Calculated properties

We ran PBEsol ΔSCF on r²SCAN+rVV10 geometries on a surface Ru atom (bonded to 2 H and 9 Ru, and to O of the adsorbate; level with the adsorbate-free surface's top heavy atom; one of 3 alike) beside reacted MeCHO (turned into C2H5O (with H from the slab, on Ru)) on Ru(0001)-(1×1)-H with H in all fcc hollows (θ = 0.99 nm⁻²) (remark: other products may be lower) and found that its E_B(Ru 3d5/2) (E_F = 0, calibrated to one experimental line) is 279.97 eV and its Ru 3d5/2 binding energy shift relative to the substrate peak is -0.02 eV. We ran PBEsol ΔSCF on r²SCAN+rVV10 geometries on a surface Ru atom (bonded to 6 Al and 4 Ru, and to Ta and Cl of the adsorbate; 0.1 Å above the adsorbate-free surface's top heavy atom; one of 2 alike) beside reacted TaCl5 (split into Cl4Ta (on Al and Ru) and Cl (on Al and Ru)) on bare, unpassivated (110) RuAl (θ = 1.00 nm⁻²) (remark: its lab check passed, but had no case like this; its calibration, in a metal, may not carry over; other products may be lower) and found that its E_B(Ru 3d5/2) (E_F = 0, calibrated to one experimental line) is 279.18 eV.